Relaxed structures from a DFT study of Te on P's site at the In core of the 30° Shockley partial in InP (F-43m)

They can include metastable forms and reference structures, such as a clean host or a free molecule. Learned potentials proposed many of the starting structures, and made any amorphous part.

The defect in the dipole's cell (In288P287Te, charge +3), relaxed in r2SCAN:
576
Lattice="22.3452 -20.4671 0.9988 21.172 20.4671 -0.9253 0 0 16.707" pbc="T T T"
P 13.017 9.763 -0.387
In 27.539 7.237 -0.251
P 27.512 9.785 -0.253
In 15.443 10.611 -0.269
In 29.909 10.644 -0.337
P 17.895 6.386 -0.224
P 25.141 6.379 -0.188
In 20.311 7.227 -0.189
P 20.285 9.782 -0.206
In 22.698 10.629 -0.201
P 15.475 13.18 -0.243
P 22.702 13.185 -0.164
In 17.904 14.028 -0.169
In 25.108 14.038 -0.199
P 22.807 2.969 -0.101
In 25.202 3.829 -0.127
P 17.996 16.59 -0.055
P 25.134 16.591 -0.117
In 20.42 17.469 -0.051
In 15.858 0.439 0.036
In 22.939 0.418 0.038
P 13.522 -0.482 0.14
In 20.697 -2.981 0.174
In 13.548 -3.035 0.292
In 27.968 -2.992 0.259
P 30.522 -7.246 0.404
P 32.977 -3.763 0.401
In 11.177 -6.564 0.482
In 32.933 -6.366 0.503
P 11.227 -4.051 0.493
P 8.74 -7.285 0.621
In 6.351 -3.007 0.737
In 35.43 -2.994 0.832
P 6.394 -0.445 0.871
In 4.063 0.468 0.99
P 42.961 -0.439 1.103
P 35.725 -0.437 1.177
In 40.578 0.438 1.174
P 4.41 3.002 1.242
In 6.863 3.826 1.304
P 6.922 6.384 1.422
In 35.996 3.949 1.476
P 35.981 6.475 1.542
P 9.976 -0.639 1.629
In 33.554 0.69 1.582
In 9.361 7.188 1.621
P 11.894 2.916 1.719
P 33.573 3.167 1.696
In 31.146 7.292 1.714
P 31.136 9.831 1.737
In 11.796 10.645 1.671
In 14.304 3.814 1.848
P 14.249 6.372 1.771
P 28.757 6.414 1.839
P 16.659 9.78 1.83
In 26.307 10.635 1.841
In 28.784 3.871 1.886
P 21.522 6.378 1.907
In 16.671 7.219 1.856
In 23.928 7.23 1.897
P 23.904 9.782 1.884
In 19.08 10.624 1.884
P 19.1 13.184 1.921
P 26.307 13.187 1.874
In 21.516 14.04 1.935
P 19.18 2.975 1.957
P 26.415 2.974 1.969
In 21.587 3.826 1.973
P 21.582 16.597 2.031
In 23.992 17.468 2.001
P 24.183 -0.439 2.126
P 31.392 -0.429 2.093
In 12.245 0.405 2.144
In 19.342 0.427 2.137
In 26.572 0.427 2.102
In 21.956 -16.611 2.243
P 16.945 -0.429 2.186
P 19.541 -17.474 2.287
P 22.011 -14.055 2.331
In 24.43 -13.208 2.339
In 21.994 -6.389 2.341
P 21.924 -3.835 2.267
In 17.098 -2.98 2.298
In 24.329 -2.991 2.28
In 17.224 -13.168 2.386
P 17.207 -10.623 2.421
P 24.448 -10.648 2.372
In 19.617 -9.783 2.373
In 26.868 -9.81 2.421
P 19.584 -7.231 2.357
P 26.859 -7.244 2.391
In 14.752 -6.4 2.445
P 14.706 -3.847 2.407
P 29.247 -3.83 2.365
In 31.672 -2.989 2.44
In 29.277 -6.402 2.472
In 9.965 -3.103 2.475
P 31.727 -10.698 2.568
In 12.376 -9.808 2.562
P 12.357 -7.265 2.607
P 34.165 -7.235 2.608
In 7.535 -6.434 2.716
In 36.6 -6.42 2.828
P 7.563 -3.886 2.774
In 7.828 0.427 2.8
P 36.656 -3.844 2.919
In 39.108 -3.007 3.011
P 2.978 -0.44 3.099
P 39.302 -0.444 3.223
In 0.597 0.439 3.157
In 36.951 0.489 3.302
P 8.138 2.926 3.376
P 37.111 3.026 3.555
In 10.596 3.715 3.747
P 10.587 6.301 3.73
In 34.783 7.284 3.655
In 32.322 3.958 3.804
P 32.363 6.48 3.796
In 13.003 7.198 3.838
P 13.01 9.778 3.777
In 29.924 10.666 3.832
In 27.538 7.26 3.925
P 27.522 9.807 3.922
In 15.434 10.627 3.904
P 15.458 13.199 3.928
P 15.529 2.964 3.972
P 29.988 3.012 3.983
In 17.952 3.814 4.032
In 25.197 3.837 4.045
P 17.89 6.371 3.956
P 25.145 6.387 3.985
In 20.307 7.219 3.992
P 20.291 9.777 3.972
In 22.703 10.632 3.978
P 22.721 13.19 4.012
In 17.888 14.036 4.004
In 25.13 14.052 3.978
P 22.807 2.973 4.069
P 17.947 16.6 4.098
P 25.201 16.612 4.058
In 20.376 17.463 4.117
P 20.577 -0.438 4.211
P 27.779 -0.449 4.213
In 15.661 0.42 4.238
In 22.962 0.424 4.195
In 30.13 0.48 4.151
P 23.137 -17.473 4.33
In 25.561 -16.613 4.337
In 20.706 -2.989 4.346
In 18.362 -16.597 4.385
P 25.63 -14.057 4.432
In 20.811 -13.196 4.424
P 23.208 -7.24 4.437
In 18.375 -6.393 4.448
P 18.31 -3.841 4.379
P 25.565 -3.843 4.382
In 27.978 -3.001 4.424
P 13.222 -0.438 4.369
P 18.396 -14.045 4.466
In 28.055 -13.22 4.501
P 28.087 -10.655 4.52
P 20.816 -10.64 4.46
In 16.003 -9.792 4.521
In 23.231 -9.798 4.456
P 15.973 -7.245 4.516
In 25.623 -6.403 4.466
In 13.476 -2.987 4.474
P 13.6 -10.65 4.617
In 30.513 -9.82 4.634
P 30.524 -7.239 4.576
P 32.983 -3.773 4.558
In 11.114 -6.354 4.668
In 32.946 -6.371 4.673
P 11.059 -3.766 4.686
P 8.735 -7.254 4.795
In 6.444 -3 4.905
In 35.429 -3.003 5.007
P 6.741 -0.442 4.994
In 4.3 0.426 5.132
P 42.866 -0.442 5.274
In 40.486 0.44 5.341
P 35.692 -0.435 5.364
P 4.449 2.98 5.408
In 6.889 3.81 5.461
P 6.934 6.373 5.584
In 35.986 3.94 5.676
P 35.976 6.469 5.739
In 9.366 7.189 5.788
In 11.796 10.648 5.844
In 33.532 0.687 5.88
P 11.844 2.881 5.925
P 33.559 3.167 5.891
P 14.236 6.349 5.944
In 31.137 7.301 5.895
P 31.132 9.837 5.906
In 14.276 3.784 6.034
P 28.749 6.42 6.008
In 16.659 7.21 6.029
P 16.654 9.775 5.996
In 26.307 10.628 6.021
P 19.19 2.973 6.132
P 26.399 2.974 6.139
In 28.765 3.88 6.065
P 21.527 6.375 6.085
In 23.932 7.225 6.076
P 23.904 9.777 6.063
In 19.076 10.621 6.054
P 19.099 13.183 6.083
P 26.301 13.178 6.059
In 21.517 14.041 6.102
In 23.996 17.478 6.15
In 21.596 3.823 6.152
P 21.585 16.6 6.179
P 16.969 -0.439 6.284
P 24.146 -0.446 6.301
P 31.357 -0.438 6.269
In 19.36 0.425 6.274
In 26.524 0.426 6.27
In 21.937 -16.61 6.421
P 21.91 -3.842 6.447
In 24.311 -2.996 6.444
P 19.518 -17.476 6.465
P 22.001 -14.055 6.508
In 24.418 -13.203 6.517
P 24.442 -10.645 6.548
P 19.578 -7.235 6.541
In 21.988 -6.396 6.521
P 14.708 -3.856 6.534
P 29.234 -3.834 6.542
In 17.098 -2.989 6.456
In 17.218 -13.171 6.57
P 17.202 -10.626 6.607
In 19.613 -9.787 6.554
In 26.864 -9.812 6.599
P 26.854 -7.247 6.566
In 14.758 -6.407 6.603
In 29.271 -6.406 6.639
In 31.661 -2.998 6.572
In 12.106 0.398 6.564
P 31.73 -10.698 6.738
In 12.375 -9.813 6.698
P 12.36 -7.271 6.695
P 34.164 -7.235 6.789
In 7.53 -6.45 6.905
In 9.931 -3.102 6.916
In 36.595 -6.406 7.009
P 7.533 -3.906 6.997
P 36.638 -3.831 7.114
In 39.095 -3.003 7.188
P 3 -0.427 7.18
In 7.686 0.442 7.227
In 0.607 0.438 7.26
P 39.274 -0.442 7.416
In 36.907 0.474 7.532
P 8.094 2.961 7.578
P 9.935 -0.631 7.741
P 37.099 3.017 7.747
In 34.765 7.311 7.844
In 10.564 3.732 7.943
P 10.578 6.313 7.908
P 13.019 9.765 7.939
In 32.321 3.963 8.011
P 32.351 6.492 7.97
In 13.002 7.19 8.01
In 29.91 10.643 8.011
P 15.558 2.971 8.145
P 29.971 3.035 8.144
P 17.897 6.385 8.128
In 27.539 7.235 8.115
P 20.287 9.781 8.147
P 27.513 9.783 8.103
In 15.44 10.623 8.074
P 15.47 13.194 8.093
In 17.968 3.833 8.202
In 25.203 3.825 8.235
P 25.142 6.376 8.166
In 20.313 7.225 8.167
In 22.699 10.628 8.154
P 22.703 13.184 8.188
In 17.902 14.033 8.172
In 25.109 14.037 8.155
P 17.989 16.595 8.244
P 25.134 16.59 8.234
In 30.062 0.505 8.282
P 22.807 2.966 8.254
In 20.413 17.471 8.28
P 20.538 -0.433 8.398
P 27.723 -0.447 8.363
In 15.861 0.438 8.391
In 22.937 0.415 8.384
P 23.142 -17.476 8.492
In 25.568 -16.618 8.494
P 25.526 -3.856 8.548
In 20.695 -2.984 8.526
P 13.524 -0.482 8.495
In 18.343 -16.603 8.567
P 18.393 -14.051 8.646
P 25.631 -14.062 8.596
In 20.805 -13.201 8.604
P 20.814 -10.647 8.637
In 23.227 -9.805 8.635
P 23.203 -7.249 8.614
In 18.363 -6.386 8.628
In 25.616 -6.414 8.64
P 18.292 -3.832 8.56
In 13.55 -3.035 8.647
In 27.917 -2.996 8.569
In 28.061 -13.236 8.667
P 28.087 -10.667 8.693
In 15.988 -9.782 8.702
P 30.52 -7.251 8.744
P 15.955 -7.231 8.698
P 32.985 -3.767 8.699
P 13.575 -10.611 8.797
In 30.514 -9.835 8.808
In 11.178 -6.565 8.836
In 32.93 -6.364 8.842
P 11.229 -4.052 8.848
P 8.74 -7.286 8.972
In 6.352 -3.008 9.089
In 35.426 -2.912 9.195
P 6.395 -0.446 9.221
In 4.063 0.466 9.337
P 42.945 -0.436 9.43
In 40.557 0.435 9.486
P 35.6 -0.374 9.574
P 4.41 2.999 9.594
In 6.863 3.823 9.657
P 6.921 6.38 9.774
In 35.926 3.918 9.857
P 35.972 6.456 9.905
P 9.976 -0.64 9.985
In 9.361 7.182 9.972
In 11.807 10.613 10.008
P 11.894 2.916 10.072
P 33.524 3.136 10.054
P 14.248 6.374 10.119
In 31.137 7.307 10.075
P 31.132 9.843 10.089
In 14.304 3.815 10.2
P 28.76 6.398 10.196
In 16.671 7.22 10.205
P 16.658 9.782 10.172
P 23.905 9.78 10.24
In 19.079 10.627 10.233
In 26.31 10.633 10.198
P 26.306 13.185 10.229
P 19.184 2.975 10.312
P 26.42 2.972 10.328
In 21.593 3.822 10.332
In 28.804 3.847 10.278
P 21.525 6.376 10.263
In 23.933 7.226 10.256
P 19.098 13.188 10.264
In 21.515 14.043 10.283
In 23.987 17.468 10.348
P 31.228 -0.374 10.357
P 21.574 16.601 10.37
In 31.441 -2.88 10.477
P 16.952 -0.427 10.541
P 24.161 -0.446 10.481
In 12.246 0.405 10.497
In 19.35 0.427 10.494
In 26.543 0.424 10.457
P 19.53 -17.479 10.632
In 21.945 -16.616 10.591
P 21.917 -3.841 10.621
In 24.321 -2.996 10.633
P 22.005 -14.062 10.682
In 17.209 -13.177 10.744
In 24.423 -13.217 10.691
P 24.437 -10.658 10.725
In 19.612 -9.789 10.727
P 26.841 -7.263 10.743
P 19.58 -7.236 10.711
In 21.989 -6.395 10.696
P 29.133 -3.87 10.695
In 17.101 -2.979 10.654
In 33.51 0.67 10.673
P 17.202 -10.63 10.776
In 26.856 -9.826 10.77
In 14.753 -6.398 10.8
In 29.26 -6.437 10.802
P 14.709 -3.845 10.762
In 9.964 -3.103 10.829
P 31.728 -10.704 10.919
In 12.375 -9.805 10.92
P 34.188 -7.266 10.932
P 12.358 -7.261 10.962
In 7.535 -6.436 11.068
P 7.561 -3.887 11.128
In 36.62 -6.422 11.181
P 36.712 -3.847 11.232
In 7.824 0.424 11.154
In 39.166 -3.008 11.336
P 2.973 -0.44 11.443
In 0.589 0.437 11.491
P 39.375 -0.455 11.563
In 37.008 0.424 11.628
P 8.136 2.923 11.73
P 37.109 2.988 11.897
In 34.777 7.288 12.012
In 10.594 3.712 12.1
P 10.585 6.298 12.084
P 13.01 9.769 12.131
In 32.381 4.001 12.177
P 32.351 6.521 12.156
In 13.003 7.19 12.191
In 29.923 10.667 12.19
P 15.528 2.966 12.325
P 30.041 2.981 12.344
P 17.889 6.373 12.307
P 25.151 6.382 12.343
In 20.306 7.222 12.344
In 27.548 7.249 12.285
P 20.288 9.78 12.324
P 27.524 9.799 12.278
In 15.438 10.611 12.253
In 22.701 10.634 12.33
P 15.475 13.182 12.271
In 25.127 14.054 12.331
P 22.815 2.971 12.43
In 17.952 3.815 12.384
In 25.21 3.829 12.41
P 22.716 13.194 12.364
In 17.902 14.035 12.357
P 25.192 16.614 12.41
In 30.102 0.414 12.529
P 17.962 16.596 12.45
In 20.388 17.462 12.47
P 20.585 -0.437 12.572
P 27.73 -0.445 12.579
In 15.663 0.422 12.592
In 22.972 0.422 12.565
P 23.131 -17.476 12.676
In 18.337 -16.607 12.73
In 25.555 -16.62 12.687
P 25.55 -3.852 12.74
P 18.316 -3.839 12.736
In 20.713 -2.988 12.705
P 13.224 -0.436 12.722
P 18.396 -14.053 12.817
P 25.623 -14.064 12.784
In 20.807 -13.2 12.777
P 20.813 -10.644 12.813
In 23.227 -9.802 12.81
P 23.204 -7.244 12.791
In 18.378 -6.391 12.803
In 25.618 -6.41 12.821
Te 33.017 -3.715 12.846
In 13.476 -2.985 12.828
In 27.949 -2.983 12.788
In 28.049 -13.234 12.854
P 28.072 -10.67 12.873
In 16.006 -9.788 12.876
P 30.488 -7.273 12.929
P 15.976 -7.242 12.871
P 13.605 -10.645 12.972
In 30.497 -9.857 12.988
In 32.947 -6.614 13.033
In 11.114 -6.352 13.023
P 11.058 -3.764 13.04
P 8.734 -7.252 13.151
In 6.438 -3.002 13.258
P 6.733 -0.442 13.347
In 35.788 -2.9 13.398
In 4.29 0.425 13.484
In 33.597 0.651 13.48
P 42.899 -0.446 13.628
In 40.528 0.439 13.688
P 35.887 -0.404 13.787
P 4.444 2.978 13.76
In 6.885 3.805 13.815
P 6.931 6.369 13.939
In 35.967 3.919 14.006
P 35.987 6.457 14.083
In 9.364 7.181 14.144
P 33.585 3.097 14.226
In 11.804 10.609 14.216
P 11.842 2.881 14.279
P 14.233 6.35 14.302
In 31.136 7.312 14.256
P 31.131 9.847 14.269
In 14.274 3.785 14.388
In 28.806 3.851 14.402
P 21.526 6.377 14.437
P 28.759 6.402 14.367
In 16.658 7.207 14.383
In 23.932 7.226 14.427
P 16.652 9.772 14.352
P 23.902 9.779 14.415
In 19.075 10.621 14.409
In 26.307 10.629 14.372
P 19.1 13.183 14.444
P 26.299 13.179 14.411
P 19.189 2.975 14.485
P 26.423 2.974 14.504
In 21.595 3.824 14.505
In 21.517 14.043 14.459
P 21.58 16.602 14.543
In 23.992 17.478 14.508
P 16.97 -0.437 14.638
P 31.485 -0.342 14.619
In 19.361 0.427 14.63
P 24.164 -0.443 14.678
In 26.547 0.427 14.662
P 19.523 -17.474 14.807
In 21.938 -16.61 14.77
P 21.921 -3.838 14.807
In 17.1 -2.987 14.81
In 24.326 -2.994 14.814
P 22.005 -14.055 14.859
In 17.22 -13.173 14.918
In 24.42 -13.201 14.87
P 24.443 -10.643 14.902
In 19.616 -9.785 14.907
P 19.582 -7.233 14.896
P 26.86 -7.243 14.92
In 21.992 -6.392 14.877
P 14.71 -3.854 14.887
P 29.221 -3.834 14.899
In 12.104 0.397 14.917
P 17.207 -10.626 14.96
In 12.376 -9.81 15.05
In 26.864 -9.809 14.955
P 12.36 -7.268 15.049
In 14.759 -6.405 14.956
In 29.279 -6.407 15.012
P 31.727 -10.706 15.096
In 31.564 -2.839 15.115
P 34.183 -7.27 15.175
In 7.528 -6.45 15.261
P 7.529 -3.905 15.35
In 9.928 -3.102 15.269
In 36.626 -6.453 15.36
P 36.732 -3.887 15.519
P 3.001 -0.427 15.541
In 39.17 -3.007 15.575
In 0.61 0.439 15.627
In 7.681 0.441 15.58
P 39.378 -0.452 15.793
In 37.037 0.495 15.869
P 8.091 2.959 15.932
P 9.932 -0.63 16.093
P 37.133 3.032 16.084
In 34.774 7.313 16.174
In 10.562 3.731 16.298
In 32.363 3.948 16.287
P 10.576 6.311 16.265
P 32.366 6.48 16.322
In 13.001 7.188 16.373
P 15.555 2.972 16.498
P 30.011 3.031 16.516
In 30.168 0.499 16.65
In 17.965 3.834 16.555
P 27.81 -0.439 16.744
P 23.14 -17.474 16.846
In 25.567 -16.617 16.848
P 20.54 -0.43 16.754
In 18.372 -16.592 16.917
P 18.294 -3.83 16.914
P 25.563 -3.841 16.917
P 25.632 -14.06 16.951
P 18.406 -14.042 16.996
In 20.817 -13.193 16.957
In 28.061 -13.233 17.022
P 28.088 -10.664 17.048
P 20.822 -10.639 16.991
In 23.235 -9.796 16.99
P 23.215 -7.239 16.968
In 18.365 -6.384 16.981
In 25.629 -6.401 16.998
P 13.578 -10.61 17.147
In 15.992 -9.78 17.051
P 15.957 -7.229 17.051
In 30.514 -9.831 17.166
